r2SCAN+rVV10 predicts that a PtTeSe/W₀.₂₅Mo₀.₇₅Te₂ van der Waals heterostructure has an Eb of 16.76 meV/Å^2, an interlayer spacing of 3.573 Å and an interface dipole of 0.328 eV.
r2SCAN+rVV10 gives a MoTe₂/MgPSe₃ van der Waals heterostructure an Eb of 14.22 meV/Å^2, an interlayer spacing of 3.786 Å and an interface dipole of 0.052 eV.
r2SCAN+rVV10 predicts that a GeBi₂Te₄/WSi₂N₄ van der Waals heterostructure has an Eb of 16.45 meV/Å^2, an interlayer spacing of 3.569 Å and an interface dipole of 0.128 eV.
r2SCAN+rVV10 gives GaS on Sb2Te2Se an Eb of 13.39 meV/Å^2, an interlayer spacing of 3.60 Å and an interface dipole of -0.011 eV.
r2SCAN+rVV10 gives MoSe2 on PtSe2 an Eb of 15.98 meV/Å^2, an interlayer spacing of 3.498 Å and an interface dipole of -0.058 eV.
r2SCAN+rVV10 gives a phosphorene/MoSeTe van der Waals heterostructure an Eb of 19.17 meV/Å^2, an interlayer spacing of 3.692 Å and an interface dipole of 0.127 eV.
r2SCAN+rVV10 predicts that a SiH/MoS₂ van der Waals heterostructure has an Eb of 9.93 meV/Å^2, an interlayer spacing of 2.677 Å and an interface dipole of -0.033 eV.
r2SCAN+rVV10 predicts that WTeSe on WTe2 has an Eb of 17.52 meV/Å^2, an interlayer spacing of 3.686 Å and an interface dipole of 0.074 eV.
r2SCAN+rVV10 gives a GaS/SbI₃ van der Waals heterostructure an Eb of 10.53 meV/Å^2, an interlayer spacing of 3.624 Å and an interface dipole of 0.004 eV.
r2SCAN+rVV10 gives HfSSe on PtTeS an Eb of 14.61 meV/Å^2, an interlayer spacing of 3.328 Å and an interface dipole of -0.105 eV.
r2SCAN+rVV10 predicts that a MoSeS/BiOBr van der Waals heterostructure has an Eb of 13.79 meV/Å^2, an interlayer spacing of 3.396 Å and an interface dipole of 0.078 eV.
r2SCAN+rVV10 gives a Cu₂WS₄/phosphorene van der Waals heterostructure an Eb of 14.38 meV/Å^2, an interlayer spacing of 3.336 Å and an interface dipole of -0.012 eV.